{"formula": "amorphous HfO2 film surface with an areal OH density of 6.7/nm²", "case": "reaction Hf(NMe2)4 → HfC8H24N4(H)* (in which the surface's O-H bond parts, with what it took from the surface in brackets; Hf(NMe2)4 = tetrakis(dimethylamido)hafnium) at a full inhibitor layer of butylamine (bound by BuNH2 + OH* → C4H10N* + H2O; 4.2 per nm²), slab cell with a surface area of 1.19 nm²", "xc": "optB88-vdW//r2SCAN+rVV10", "remark": "not checked against measurements; a product has no bond to the surface, and might desorb; one patch of a glass that a learned potential made", "reaction energy before product desorption, relative to the separated reactants [eV]": -0.09}
{"formula": "hydrogenated silicon nitride glass (SiN:H, H atomic fraction 20%) represented by Si44N62H26", "case": "reaction Si-N + NH3 → Si-NH2 + H-N of one molecule with one Si-N bond, at one 1.79 Å bond picked for a low transition state and for a low product, with the attacked Si bonded to 1 H and 3 N, and the leaving N to 1 H and 2 Si at angles of 109° and 136° to the bond", "xc": "r2SCAN+rVV10", "remark": "this method missed its lab check on reaction energies; the glass is a bond-switching model; includes a lasting rearrangement of the glass", "energy of the product minus that of the free molecule plus the empty glass [eV]": -1.04}
{"formula": "elementary step AlBrCl3* → AlBrCl2* + Cl* at the Al/Sc-terminated (111) surface of Al3Sc", "xc": "rev-vdW-DF2", "remark": "this method puts whole depositions too far uphill", "reaction energy relative to isolated adsorbed species, without coadsorbate interactions [eV]": -0.72}
{"formula": "bare TiN(100)", "case": "reaction Ru(EtCp)2 → Ru(EtCp)* + EtCp* (Ru(EtCp)2 = bis(ethylcyclopentadienyl)ruthenium), 1.16 nm² cell", "xc": "rev-vdW-DF2//r2SCAN+rVV10", "remark": "not checked against measurements", "reaction energy before product desorption, relative to the separated reactants [eV]": -1.57}